First-principles data

- Mo3Ag in P2/m, ε_[100] = +3%, uniaxial: PET-MAD-S 1.6 (machine-learned potential) energy difference ΔE with respect to the unstrained lattice 6.827 meV/atom, uniaxial stress (+ tensile, − compressive) 4.392 GPa
- wurtzite gallium mononitride in P6_3mc, under biaxial strain of -2% in the (0001) plane: GFN1-xTB (tight binding) energy difference ΔE with respect to the unstrained lattice 7.247 meV/atom, mean in-plane stress (negative in compression) -4.615 GPa
- LaAlH6 in R-3m, under biaxial strain of +0.5% in the (0001) plane: rSCAN energy difference ΔE with respect to the unstrained lattice -0.079 meV/atom, mean in-plane stress (negative in compression) 0.803 GPa
- tungstia (WO3) in Pm-3m, +1.6% (111) biaxial strain, out-of-plane dimension fixed: DFT (PBEsol) energy difference ΔE with respect to the unstrained lattice 10.42 meV/atom, mean in-plane stress (negative in compression) 8.135 GPa